DFT results

1. Sr2VInAl2S8 [P-42m, No. 111]: HISS ν_VRH 0.275, polycrystalline longitudinal elastic wave velocity v_l 4.528 km s⁻¹, polycrystalline transverse sound velocity 2.521 km s⁻¹, Debye temperature derived from elastic moduli 287.1 K
2. Ga3Al3N5P [Cm, No. 8], neutral vacant Ga site (Va_Ga) (site 3 of 3), periodic cell with 36 atoms: DFT (r2SCAN) calculated widest gap in the density of states around E_F 1.065 eV, calculated HOMO-LUMO energy gap ΔE_HL 0.000 eV